{"formula": "non-crystalline InGaZnO₄", "case": "Zn atom (bonded to 5 O; 3.95 Å from the defect) at interstitial H (charge -1; as a hydroxyl; nearest metals Ga at 2.7 Å, In at 2.8 Å, In at 2.8 Å, Zn at 2.9 Å and In at 2.9 Å)", "xc": "HSE06 on r2SCAN geometries", "remark": "such values missed their lab check; a learned potential made the glass; it may ionize in a larger cell; metals trap two of the electrons, and in HSE06 such forms are almost never as stable as charge +1", "⁶⁷Zn quadrupolar coupling constant C_Q [MHz]": 20.2}